Computed values

formula; case; functional; remark; position of the +2/0 defect level above the bixbyite In₂O₃ valence band maximum [eV]
V_O near the a-Al₂O₃/bixbyite-In₂O₃(001) interface; 0.1 Å from interface 1 on the amorphous Al₂O₃ side; HISS; "one site in one model; a nearby site is lower; a lower state of another sort isn't counted; includes a wider rearrangement of the stack; a lower structure may be missing; the same calculation in HSE06 missed its lab check"; 3.07